Simulation summary

formula, system, theory, remark, result
otherwise hydrogen-terminated Si(111) surface, "reaction SnH4(g) → SnH3* + H* (dissociative adsorption) at two neighbouring top atoms (bare Si and bare Si), 1.15 nm² cell", r2SCAN+rVV10, -, product-state bond length of the newly formed Sn–Si bond 2.58 Å; product-state bond length of the newly formed H–Si bond 1.50 Å
"slab model of the monoclinic HfO2 (-101) surface (P21/c, free-standing, 8 cation layers)", with 2 × (O replaced by 2 F) on each face per 35 Å² cell, LDA on r2SCAN+rVV10 geometries, not checked against measurements, "surface energy per unit area (mean of both faces, relative to the crystal and free HF and H2O at 0 K) -0.41 J/m²; relative energy (references: monoclinic P21/c bulk, free HF and free H2O, 0 K) -112.3 meV per cation; ΔE per O → 2 F exchange vs. the bare slab (HF in, H2O out, negative if favorable) -2.304 eV; absolute electrostatic potential energy difference between the vacuum regions on either side of the slab 0.00 eV"
"H-transfer step from adsorbed CH3N(CH)CH2CH(CH3)O to the Ni(111) surface, CH3N(CH)CH2CH(CH3)O* → CH3N(C)CH2CH(CH3)O* + H*", -, harmonic transition-state theory on RPBE//rev-vdW-DF2, -, "log10(kf/s⁻¹) at 200 °C 12.3; log10(kf/s⁻¹) at 300 °C 12.4; log10(kf/s⁻¹) at 400 °C 12.5; log10 of the reverse rate constant in s⁻¹ at 300 °C, per site at unit coverages 5.7"
monoclinic (P21/c) ZrO2 with Sc on 6.25% of the cation sites and compensating vacancies on 1.56% of the O sites, "clamped to the polar phase's (001) plane at -1% biaxial strain, in its own lowest orientation, one quasi-random Zr30Sc2O63 cell", r2SCAN+rVV10, -, mean qB(Sc) 2.11 e; mean qB(Zr) 2.67 e; mean qB(O) -1.34 e
a-WO3 surface (4.1 OH nm⁻²) representing the native oxide of tungsten, "reaction Hf(OiPr)4 → Hf(OiPr)3* + OiPr* (Hf(OiPr)4 = tetraisopropoxohafnium), 1.46 nm² cell", optB88-vdW//r2SCAN+rVV10, r2SCAN+rVV10 missed its lab check on barriers; one patch of a glass that a learned potential made, barrier height measured from the adsorbed state 0.80 eV; transition-state energy relative to the separated reactants -1.74 eV
the reaction cyclo[C(C)CHCHCHCH]* + O* → cyclo[C(C)CCHCHCH]* + OH* on Ir(111), -, harmonic transition-state theory on optB88-vdW//rev-vdW-DF2, the same calculation in rev-vdW-DF2 missed its lab check on barriers, "log10 of the site-normalized forward rate constant in s⁻¹ at unit coverages, 200 °C -1.5; log10 of the site-normalized forward rate constant in s⁻¹ at unit coverages, 300 °C 1.3; log10 of the site-normalized forward rate constant in s⁻¹ at unit coverages, 400 °C 3.2; log10 of the reverse rate constant in s⁻¹ at 300 °C, per site at unit coverages 4.9"
gas-phase reaction Zr(OMe)3(OEt) → Zr(OH)(OMe)3 + C2H4, -, ωB97M(2)//PBE0-D3(BJ), not checked against measurements, enthalpy change of the reaction at 298 K 64.3 kJ/mol
L12 Ir3Nb, -, RPBE + Boltzmann transport with electron-phonon scattering, the same calculation in r2SCAN missed its lab check on Hall coefficients for a constant mean free path, "weak-field ordinary Hall coefficient at 295 K 5.87 ×10⁻¹⁰ m³/C; μ_Hall (T = 295 K, e-ph scattering only) 68 cm²/(V s)"
bare C54-TiSi2(001) slab, "RuO4 adsorbed, 1.57 nm² cell", r2SCAN+rVV10, includes a rearrangement of the surface; the adsorbed molecule has a nearly broken bond; the slab has a lower form, minimum O(molecule)–Ti(surface) distance 1.80 Å; minimum O(molecule)–Si(surface) distance 1.71 Å; largest relative Ru–O bond length change (elongation) in the adsorbed molecule 21 %; net charge of the adsorbed molecule by Bader charge analysis -2.89 e
regular Si-N bond near the interface of Si3N4 on Si(001), "0.5 Å into the Si from interface 1, total charge 0, reaction: Si-N + H2O → Si-OH + H-N", RPBE, one path at one site in one model; the start is hardly a minimum; not checked against measurements, formation energy of the initial state from the neutral site and gas-phase H2O 1.41 eV
Br in place of one Al atom 2.8 Å below the Al-terminated RuAl(100) surface, -, r2SCAN+rVV10 on rescaled rev-vdW-DF2 geometries, the same calculation in rev-vdW-DF2 missed its lab check on pure metals, ΔE for host + HBr(g) → host with Br replacing one Al + ½ H2(g) + Al(s) 5.05 eV; segregation energy relative to the equivalent site 5.8 Å below the surface (negative if this site is favored) 0.29 eV
shandite-type Pb2Rh3Se2, r2SCAN structure, r2SCAN, -, average carrier speed at the Fermi level 3.67 ×10⁵ m/s
amorphous Si3N4 with 4.3 F and 4.3 NH per nm², "reaction N-H* + RuO4 → N-RuO3(OH)*, 1.16 nm² cell, gas at 10 Pa", transition-state theory on rev-vdW-DF2//r2SCAN+rVV10, this method missed its lab check on sticking probabilities; a lower path may exist; its edge-sharing tetrahedra may be unusually reactive; one patch of a glass that a learned potential made; the slab has a lower form; with estimated vibrations, "log k (base 10, k in s⁻¹) for the surface reaction from the adsorbed state at 250 °C -5.8"
gas-phase reaction Ta(NtBu)(NEtMe)3 → Ta(NtBu)(NHMe)(NEtMe)2 + C2H4, -, r2SCAN-D4//PBE0-D3(BJ), not checked against measurements, one-step enthalpy of the transition state relative to the reactants at 298 K 267.2 kJ/mol
corundum (alumina), "oxygen self-interstitial adjacent to an interstitial hydrogen atom, charge +1", r2SCAN, -, mean Bader charge per atom for 2 Al atoms lying 3.2 Å from the defect center 2.51 e; Bader effective charge of an individual O atom at a distance of 3.5 Å from the defect center -1.67 e
amorphous oxide with a metal composition of In:Ga:Zn = 1:3:2, "Ga atom (neighbours O at 1.80, 1.90 and 1.92 Å; nearest metal In at 3.03 Å; 2.33 Å from the defect) with the most spin in its sphere at an O vacancy holding one H (charge 0; as H on metal; the missing O was bonded to 1 In and 3 Ga; nearest metals Ga at 1.7 Å, In at 2.2 Å, Ga at 2.3 Å, Ga at 2.4 Å and Ga at 3.0 Å)", LAK on r2SCAN geometries, not checked against measurements; a learned potential made the glass; the isotropic part lacks core polarization; this form is never the stable one in HSE06, isotropic hyperfine parameter for ⁶⁹Ga 1599 MHz; smallest-magnitude principal value of the ⁶⁹Ga hyperfine tensor 1531 MHz; intermediate-magnitude principal value of the ⁶⁹Ga hyperfine tensor 1532 MHz; principal ⁶⁹Ga hyperfine coupling constant of largest magnitude 1736 MHz